Ag2InGaTe4 (I-4) was studied in r2SCAN+rVV10, where its electron effective mass m* equals 0.09 m₀. Within r2SCAN+rVV10, ordered Hg$_{0.5}$Cd$_{0.5}$Te (Pbcn, #60) is found to have an electron effective mass m* of 0.29 m₀. Within r²SCAN, SrV$_{2}$O$_{6}$ (Pnma, #62) is found to have an electron effective mass m* of 10.00 m₀. GaSe$_{2}$ (P1, #1) was studied in r2SCAN+rVV10, where its electron effective mass m* equals 0.79 m₀. Within r²SCAN, CaNpO$_{2}$Br (P2$_{1}$/m, #11) is found to have an electron effective mass m* of 0.48 m₀. InTe (P6$_{3}$/mmc, #194) was studied in r2SCAN+rVV10, where its electron effective mass m* equals 0.28 m₀. In the lab, InTe (tetragonal, I4/mcm) shows an electron mass of 0.09 m_e. NaMo$_{3}$O$_{4}$(PO$_{4}$)$_{3}$ (P$\bar{1}$, #2) was studied in r2SCAN+U, where its electron effective mass m* equals 8.40 m₀. Within r2SCAN+rVV10, C12H24N3O12Sm (R3) is found to have an electron effective mass m* of 9.70 m₀.